r²SCAN with a full core hole gives an O atom (neighbours Ga at 1.82 Å (which has 4 O), Zn at 1.97 Å (3 O), In at 2.09 Å (5 O); 2.41 Å from the defect) at an O vacancy (charge 0; the missing O was bonded to 1 In, 1 Ga and 1 Zn; nearest metals Zn at 1.7 Å, Ga at 1.7 Å, In at 2.5 Å, Ga at 2.6 Å and In at 2.9 Å) in amorphous form of InGaZnO4 (broadening width 1 eV, energies corrected to reproduce the experimental peak in ZnO) (remark: such values missed their lab check; a learned potential made the glass; includes a lasting rearrangement of the glass) an oxygen K-edge XAS onset (0.25 Mb cross-section threshold) of 532.00 eV, an O K-edge XAS intensity-weighted average energy (IWAE, 528–548 eV) of 538.53 eV, a position of the 1st of 2 absorption peaks at the O K edge of 535.1 eV and an energy of the 2nd of 2 maxima in the oxygen K-edge X-ray absorption spectrum of 544.1 eV.